DFT results

| Compound | Space group | Functional | Remark | Hole eff. mass (directional harmonic avg.) [m_0] |
|---|---|---|---|---|
| HfN2OSi | No. 9 | optB88-vdW | doubtful | 1.797 |